DFT results

Formula; Symmetry; Case; Theory; Result; observed
matlockite (PbClF); #129; -; r2SCAN+rVV10; magnetic moment 0.0 μB per atom; -
ScHf2B2O; Cmmm; -; PBE; bulk modulus 187 GPa; -
Sr5NiZn4; P-1; -; r2SCAN; formation energy -0.2 eV per atom; -
cesium mercury indium antimonide (CsHgIn2Sb3); #131; -; r2SCAN+rVV10; calculated band gap 0.0 eV; -
Fe2CrO3F3; P-1; -; r2SCAN+U; volume 12 Å³ per atom; -
H1 Li1 S1; #62; -; r2SCAN; "density 1.41 g/cm³; energy above competing phases -28 meV/atom; cohesive energy 3.16 eV/atom"; H1 Li1 S1 (P42/mmc): density 1.38 g/cm³
Mg1 O4 Se1; #63; -; PBE; volume 13 Å³ per atom; -
nickel molybdenum oxide (Ni2Mo3O8); #186; -; r2SCAN+U; magnetic moment 0.0 μB per atom; -
sodium chromium nitride (NaCrN2); #122; -; r2SCAN+rVV10; "largest atomic moment 0.99 μB; magnetisation 0.22 T; size of the spin polarisation at Fermi level 100 %; lead of parallel spins over the best other order 70 meV per magnetic atom"; -
S1 Te1 W1; #160; -; rev-vdW-DF2; formation energy -0.4 eV per atom; -
sodium technetium fluoride (NaTcF6); #148; -; r2SCAN; magnetic moment 0.2 μB per atom; -
lithium magnesium zirconium oxide (Li2MgZrO4); #13; -; the RPA on formation and cohesion (on PBEsol's orbitals); cohesive energy by the RPA 5.43 eV per atom; -
strontium cobalt ruthenium oxide (Sr2CoRuO6); #2; -; r2SCAN; "largest atomic moment 2.80 μB; magnetisation 0.00 T; lead of parallel spins over the best other order -88 meV per magnetic atom"; -
CsK2As7; P-1; -; HSE06; calculated band gap 2.2 eV; -
lanthanum iridium silicide (La2Ir3Si); #166; -; PBE; volume 19 Å³ per atom; -
SrSeS; Ima2; -; HSE06; calculated least direct gap 2.80 eV; -
rubidium sodium chromium oxide (RbNaCrO4); #82; -; r2SCAN; formation energy -2.1 eV per atom; -
lithium copper arsenide (LiCu2As2); #12; nonmagnetic calculation; r2SCAN+rVV10; calculated band gap 0.0 eV; -
B1 Ir5 Sc2 Si2; #127; -; r2SCAN; magnetic moment 0.0 μB per atom; -
thallium praseodymium telluride (Tl3PrTe4); #166; -; PBEsol; PBEsol gap of the bands other than f, at the valence in the Hubbard-I limit 0.0 eV; -
Co1 La1 O6 Sr1 Ti1; #148; -; r2SCAN+U; "density 6.27 g/cm³; energy above competing phases -4 meV/atom"; -
TbMgZn intermetallic; #189; -; PBE; "density 5.98 g/cm³; energy above competing phases -15 meV/atom; states at Fermi level 0.88 per eV per atom"; -
LiLa3Mn2O9; P-3c1; -; r2SCAN+U; formation energy -3.0 eV per atom; -
cesium bismuth fluoride (CsBiF4); #166; -; HSE06; calculated least direct gap 6.08 eV; -